crystal & symmetry & system & functional & remark & isotropic ¹⁷⁷Hf hyperfine coupling a [MHz] & axial ¹⁷⁷Hf hyperfine coupling b (A∥ = a + 2b) [MHz] \\
\hline
monoclinic hafnium oxide & P2$_{1}$/c, monoclinic & Si replacing Hf, charge +1, spin 1/2, about C1 symmetry, nucleus: Hf with 7 O at 2.02 to 2.39 Å, 2.07 Å from the atom with the most spin & HSE06 & the isotropic part lacks core polarization & -23.0 & -0.98 \\
ordered Hf$_{0.5}$Zr$_{0.5}$O$_{2}$ & Pc, monoclinic & Fe replacing Hf, polar orthorhombic phase, Hf and Zr in alternate (001) planes, charge 0, spin 3, about C1 symmetry, nucleus: Hf with 7 O at 2.02 to 2.31 Å, 4.0 Å from the atom with the most spin & DD-PBE0 on HSE06 geometries & hardly checked against measurements for such a metal; a lower, rearranged state exists; the isotropic part lacks core polarization & -1.90 & 0.04 \\